tetragonal In<sub>2</sub>Ga<sub>2</sub>AlP<sub>5</sub> in I-4m2, no. 119 by HSE06 hybrid DFT → calculated bandgap 2.23 eV
tetragonal Ba<sub>4</sub>ZnAu in P4/mmm, no. 123 by DFT (PBEsol) → calculated bandgap 0.00 eV
cubic LiScC in F-43m, no. 216, -2% [111] uniaxial strain by PBE0 → calculated bandgap 2.31 eV
tetragonal HfZrSn in I4mm, no. 107 by optB88-vdW → calculated bandgap 0.00 eV
orthorhombic Nb<sub>11</sub>Os in Immm, no. 71 by HSE06 hybrid DFT → calculated bandgap 0.00 eV
cubic ZrIrZnIn in F-43m, no. 216 by HSE06 hybrid DFT (remark: doubtful) → calculated bandgap 0.22 eV
tetragonal MoRuAl in I4mm, no. 107 by TM → calculated bandgap 0.00 eV
rhombohedral Mg<sub>6</sub>SeTe<sub>5</sub> in R3, no. 146, under biaxial strain of +3% in the (10-10) plane by PBE0 → calculated bandgap 3.45 eV